Calculated properties

Task: estimate the MACE-MPA-0 (machine-learned potential) result for triclinic AgAlSiTeSe3 in P1.
Answer: bulk modulus 33 GPa